HfZrTe₂Se₂, atomically thin sheet, in-plane εxx = εyy = +0.8% by r2SCAN meta-GGA => conduction band minimum below the vacuum level 4.86 eV
InS, atomically thin sheet by HSE06@PBE => conduction band minimum below the vacuum level 4.15 eV
WMoS₃Se, atomically thin sheet by r2SCAN meta-GGA (remark: doubtful) => conduction band minimum below the vacuum level 4.29 eV
GaS, atomically thin sheet, in-plane εxx = εyy = -1.2% by WC => conduction band minimum below the vacuum level 3.52 eV